Calculated properties

At the rev-vdW-DF2//r2SCAN+rVV10 level, GaEt3 adsorbed on bare amorphous InGaZnO4 (coverage 0.86 per nm², intact) (remark: not checked against measurements; partly dissociated, with a bond stretched by over 18%; one small patch, and a learned potential made the glass; at best metastable, as a reacted form is lower in r2SCAN+rVV10) shows an adsorption energy (negative if bound) of -1.56 eV.
At the HSE06-D3(BJ)//r2SCAN+rVV10 level, the reaction [C2H3O2]* + Mo(CO)6 → [C2H3O2]Mo(CO)5* + CO at a full inhibitor layer of acetic acid (bound by AcOH + OH* → C2H3O2* + H2O; 3.4 per nm²) on amorphous SiO2 with 4.1 OH per nm² (1.45 nm² cell) (remark: not checked against measurements; from a constrained structure, not a true saddle; one patch of a glass that a learned potential made; the slab has a lower form) shows a transition-state energy (relative to the separated reactants) of 0.77 eV and an activation barrier (from the adsorbed state) of 1.50 eV.